{"formula": "hexagonal MoSSe", "sg": "P-6m2, No. 187", "case": "biaxially strained by +2.4% in the (0001) plane", "xc": "PBE+D3(BJ)", "atomic volume [A^3/atom]": 19.1}